First-principles data

1. YRhSbO (P4/nmm, No. 129): r²SCAN interband imaginary permittivity ε″ at 0.5 eV 7.9, interband imaginary permittivity ε″ at 0.75 eV 7.9, interband imaginary permittivity ε″ at 1 eV 10, interband imaginary permittivity ε″ at 1.25 eV 8.2, interband imaginary permittivity ε″ at 1.5 eV 7.1, interband imaginary permittivity ε″ at 2 eV 13